Computed values

DD-PBE0 on HSE06 geometries run on zincblende GaP, point defect Sb_Ga, charge -1, spin 1/2, about C3v symmetry, nucleus: P with 4 Ga at 2.34 to 2.36 Å, 5.51 Å from the atom with the most spin, mean of 3 alike (remark: the isotropic part lacks core polarization) finished: isotropic ³¹P hyperfine coupling constant = 51.1 MHz, b(³¹P) (A∥ = a + 2b) = 2.72 MHz